DFT results

When a monoclinic Ba2Bi2O5 (100)/orthorhombic AlGaN2 (110) [wurtzite (10-10)] junction is calculated with r²SCAN+rVV10 with HSE06 band edges, the valence offset (film less substrate) is 0.169 eV and the conduction offset (film less substrate) is -1.49 eV. We ran r²SCAN+rVV10 on a film of cubic C (111) on rhombohedral BiI3 (0001) and found that its shortest distance across is 2.29 Å. We ran r²SCAN+rVV10 with HSE06 band edges on a cubic CaSe (100)/hexagonal MoSe2 (0001) junction and found that its valence offset (film less substrate) is 0.242 eV and its conduction offset (film less substrate) is 1.69 eV. We ran r²SCAN+rVV10 on a film of SiC (110) [F-43m] on cubic SnTe (110), lattice match 2 and found that its work of separation is 1.70 J/m², its shortest distance across is 2.45 Å and its interface dipole is 0.522 eV. We ran r²SCAN+rVV10 with HSE06 band edges on an orthorhombic BiInO3 (010)/tetragonal CuInSe2 (110) junction and found that its valence offset (film less substrate) is -1.66 eV and its conduction offset (film less substrate) is 1.44 eV. When a trigonal Rb2PtC2 (10-10)/cubic SrO (100) junction is calculated with r²SCAN+rVV10 with HSE06 band edges, the valence offset (film less substrate) is 2.49 eV and the conduction offset (film less substrate) is -0.799 eV. When a film of cubic NaCl (100) on cubic Si (110), lattice match 3 is calculated with r²SCAN+rVV10, the work of separation is 0.160 J/m², the shortest distance across is 3.29 Å and the interface dipole is -0.353 eV. When R3m Sb2TeSe2(0001) on I-42d CuInSe2(101) is calculated with r²SCAN+rVV10 with HSE06 band edges, the valence offset (film less substrate) is 0.187 eV and the conduction offset (film less substrate) is -0.0508 eV. We ran r²SCAN+DMFT at 600 K with a fixed double counting, paramagnetic on Heusler FeCo2Ge (double counting: fixed, kelvin: 600) and found that its paramagnet's gap by DMFT is 0.0 eV, its paramagnet's largest lasting local moment along one axis by DMFT is 2.55 μB and its largest instantaneous local moment along one axis by DMFT is 2.76 μB. We ran r²SCAN+rVV10 with HSE06 band edges on a hexagonal ZnO (10-10)/hexagonal GaS (0001) junction and found that its valence offset (film less substrate) is -0.702 eV and its conduction offset (film less substrate) is -0.457 eV. When a film of rhombohedral KErS2 (10-11) on tetragonal CuGaS2 (110) is calculated with r²SCAN+rVV10, the work of separation is 0.382 J/m², the shortest distance across is 2.29 Å and the interface dipole is -1.45 eV. When hexagonal Re (10-11) on top of tetragonal Ca3BN3 (110) is calculated with r²SCAN+rVV10 with HSE06 band edges (remark: this method failed a lab check: a barrier's change between two metals on one substrate), the electron barrier is 0.0237 eV and the hole barrier is 1.27 eV. We ran r²SCAN+rVV10 with HSE06 band edges on monolayer phosphorene on AuAl2(111) (remark: the sheet didn't stay whole; this method failed a lab check: a barrier's change between two contacts, against spectra) and found that its electron barrier is 0.448 eV and its hole barrier is 1.07 eV. We ran r²SCAN+rVV10 with HSE06 band edges on a tetragonal MgSiAs2 (100)/hexagonal MoTe2 (0001) junction and found that its valence offset (film less substrate) is -0.165 eV and its conduction offset (film less substrate) is 0.383 eV. We ran r²SCAN+rVV10 with HSE06 band edges on fcc Cu (100) on top of rhombohedral RbTmO2 (10-14), lattice match 3 (remark: this method failed a lab check: a barrier's change between two metals on one substrate; 4f levels left out) and found that its electron barrier is 2.15 eV and its hole barrier is 2.97 eV. When a cubic Lu2Ti2O7 (110)/cubic Rb2PtCl6 (110) junction is calculated with r²SCAN+rVV10 with HSE06 band edges, the valence offset (film less substrate) is 0.635 eV and the conduction offset (film less substrate) is 1.89 eV.